Computed values

We ran r2SCAN+rVV10 on Pd2Te3 (space group R-3m) and found that its current spin polarization (I_maj − I_min)/(I_maj + I_min) is 0.00 %, its rms Fermi velocity is 7.10 10⁵ m/s, its minimum plasma frequency over all directions is 3.29 eV, its resistivity × mean free path (ρλ) is 18.6 10⁻¹⁶ Ω m², its ρ × λ (best axis) is 15.3 10⁻¹⁶ Ω m² and its highest ρλ among the transport axes is 32.7 10⁻¹⁶ Ω m².

When Zr4NbZn3 (space group P4/mmm) is calculated with r2SCAN meta-GGA, the current spin polarization (I_maj − I_min)/(I_maj + I_min) is 0.00 %, the minimum plasma frequency over all directions is 2.27 eV, the maximum directional plasma frequency ωp,max is 4.24 eV, the resistivity × mean free path (ρλ) is 13.8 10⁻¹⁶ Ω m², the ρ × λ (best axis) is 10.8 10⁻¹⁶ Ω m² and the highest ρλ among the transport axes is 30.8 10⁻¹⁶ Ω m².

When Rh4Zn3Sb (space group I4/mmm) is calculated with r2SCAN meta-GGA, the current spin polarization (I_maj − I_min)/(I_maj + I_min) is 0.00 %, the minimum plasma frequency over all directions is 4.60 eV, the maximum directional plasma frequency ωp,max is 4.60 eV, the resistivity × mean free path (ρλ) is 21.3 10⁻¹⁶ Ω m², the ρ × λ (best axis) is 21.0 10⁻¹⁶ Ω m² and the highest ρλ among the transport axes is 22.0 10⁻¹⁶ Ω m².

When Li3Ag2 (space group Cmcm) is calculated with r2SCAN+rVV10, the current spin polarization (I_maj − I_min)/(I_maj + I_min) is 0.00 %, the rms Fermi velocity is 8.05 10⁵ m/s, the minimum plasma frequency over all directions is 5.57 eV, the resistivity × mean free path (ρλ) is 12.4 10⁻¹⁶ Ω m², the ρ × λ (best axis) is 11.3 10⁻¹⁶ Ω m² and the highest ρλ among the transport axes is 13.8 10⁻¹⁶ Ω m².

We ran r2SCAN meta-GGA on ZrCuSn (space group Pnma) and found that its current spin polarization (I_maj − I_min)/(I_maj + I_min) is 0.00 %, its minimum plasma frequency over all directions is 2.55 eV, its maximum directional plasma frequency ωp,max is 3.98 eV, its resistivity × mean free path (ρλ) is 22.4 10⁻¹⁶ Ω m², its ρ × λ (best axis) is 15.2 10⁻¹⁶ Ω m² and its highest ρλ among the transport axes is 29.4 10⁻¹⁶ Ω m².

We ran r2SCAN meta-GGA on Sc2Si (space group Pnma) and found that its current spin polarization (I_maj − I_min)/(I_maj + I_min) is 15 %, its minimum plasma frequency over all directions is 1.26 eV, its maximum directional plasma frequency ωp,max is 2.24 eV, its resistivity × mean free path (ρλ) is 39.8 10⁻¹⁶ Ω m², its ρ × λ (best axis) is 27.8 10⁻¹⁶ Ω m² and its highest ρλ among the transport axes is 67.1 10⁻¹⁶ Ω m².

When Nb2SbS2 (space group P21/m) is calculated with r2SCAN meta-GGA, the current spin polarization (I_maj − I_min)/(I_maj + I_min) is 0.00 %, the minimum plasma frequency over all directions is 0.93 eV, the maximum directional plasma frequency ωp,max is 3.55 eV, the resistivity × mean free path (ρλ) is 35.1 10⁻¹⁶ Ω m², the ρ × λ (best axis) is 15.6 10⁻¹⁶ Ω m² and the highest ρλ among the transport axes is 223.9 10⁻¹⁶ Ω m².

When Sc2GeSe (space group Cmcm) is calculated with r2SCAN meta-GGA, the current spin polarization (I_maj − I_min)/(I_maj + I_min) is 0.00 %, the minimum plasma frequency over all directions is 2.26 eV, the maximum directional plasma frequency ωp,max is 3.37 eV, the resistivity × mean free path (ρλ) is 25.5 10⁻¹⁶ Ω m², the ρ × λ (best axis) is 18.0 10⁻¹⁶ Ω m² and the highest ρλ among the transport axes is 39.0 10⁻¹⁶ Ω m².

When Y3Pd2 (space group R-3) is calculated with r2SCAN+rVV10, the current spin polarization (I_maj − I_min)/(I_maj + I_min) is 0.00 %, the rms Fermi velocity is 1.83 10⁵ m/s, the minimum plasma frequency over all directions is 1.78 eV, the resistivity × mean free path (ρλ) is 27.2 10⁻¹⁶ Ω m², the ρ × λ (best axis) is 22.0 10⁻¹⁶ Ω m² and the highest ρλ among the transport axes is 30.8 10⁻¹⁶ Ω m².

We ran r2SCAN+rVV10 on TlHfTe2 (space group P-3m1) and found that its current spin polarization (I_maj − I_min)/(I_maj + I_min) is 0.00 %, its rms Fermi velocity is 6.47 10⁵ m/s, its minimum plasma frequency over all directions is 3.19 eV, its resistivity × mean free path (ρλ) is 23.3 10⁻¹⁶ Ω m², its ρ × λ (best axis) is 20.3 10⁻¹⁶ Ω m² and its highest ρλ among the transport axes is 33.0 10⁻¹⁶ Ω m².

We ran r2SCAN meta-GGA on B8 AlP and found that its current spin polarization (I_maj − I_min)/(I_maj + I_min) is 0.00 %, its minimum plasma frequency over all directions is 2.75 eV, its maximum directional plasma frequency ωp,max is 3.70 eV, its resistivity × mean free path (ρλ) is 43.9 10⁻¹⁶ Ω m², its ρ × λ (best axis) is 31.3 10⁻¹⁶ Ω m² and its highest ρλ among the transport axes is 55.0 10⁻¹⁶ Ω m².

We ran r2SCAN meta-GGA on hP16-WB3 (space group P63/mmc) and found that its current spin polarization (I_maj − I_min)/(I_maj + I_min) is 0.00 %, its minimum plasma frequency over all directions is 2.53 eV, its maximum directional plasma frequency ωp,max is 3.50 eV, its resistivity × mean free path (ρλ) is 41.1 10⁻¹⁶ Ω m², its ρ × λ (best axis) is 28.2 10⁻¹⁶ Ω m² and its highest ρλ among the transport axes is 53.3 10⁻¹⁶ Ω m².